Computed values

Hf6SnBi2 (P-6, No. 174) by HSE06 hybrid DFT (remark: doubtful: it includes the strain energy of another functional's geometry) -> total energy minus that of the P-62m configuration in which 50% of pairs are unlike 34.23 meV/atom